Calculated properties

At the r²SCAN level, triclinic CuS2O7 (P-1) (remark: without LO-TO splitting) shows a highest-frequency Γ mode without LO–TO splitting of 1350 cm-1.
According to r2SCAN+rVV10, defect chalcopyrite CdIn2Te4 (at a temperature of 600 K) has a phonon thermal conductivity in the a direction inside one 100 nm grain of 0.89 W/m-K, a lattice thermal conductivity κ_L of an individual 100 nm crystallite along the b axis of 0.89 W/m-K and a lattice thermal conductivity along the c axis within a single 100 nm grain of 0.95 W/m-K.
At the r2SCAN + spin-orbit coupling level, p-type transport in monoclinic Hg3Se2S (Cc) (remark: The undoped crystal's own electrons and holes change the coefficient by 10 μV/K or more up to 10¹⁹ per cm³ at 300 K, up to 10²⁰ at 600 K and up to 10²⁰ at 900 K, and the second set's often at heavier doping and lower temperature too. Those values, of which some even have their sign reversed, hang on the gap, and on giving electrons and holes the same relaxation time. r2SCAN can close a real gap. HSE06 gives these bands no gap) shows a maximum PF/τ at room temperature of 10 ×10¹⁰ W/(m K² s), a maximum PF/τ at 600 K of 32 ×10¹⁰ W/(m K² s) and a maximum PF/τ at 900 K of 52 ×10¹⁰ W/(m K² s).
At the r2SCAN+U level, monoclinic Ca2MnVO6 (P21/m) (remark: has imaginary modes; without LO-TO splitting) shows a highest-frequency Γ mode without LO–TO splitting of 781 cm-1.